{"compound": "hydroxylated α-quartz SiO2(10-10) with 7.6 vicinal silanols nm⁻²", "system": "etch step (*O)2SiF2 + HF(g) + HF(g) → (*O)SiF3 + *OH + HF(g) (HF breaking the Si-O back bond, with a second HF as the proton's relay; once the site has reacted with 1 HF), 1.31 nm² surface cell", "method": "transition-state theory on r2SCAN+rVV10", "remark": "this method missed its lab check on barriers; a higher saddle may lie on the way", "base-10 logarithm of the first-order rate constant in s⁻¹ for reaction of the adsorbed reactant at 25 °C": -14.7, "base-10 logarithm of the first-order rate constant in s⁻¹ for reaction of the adsorbed reactant at 250 °C": -3.8, "base-10 logarithm of the first-order rate constant in s⁻¹ for reaction of the adsorbed reactant at 600 °C": 1.9}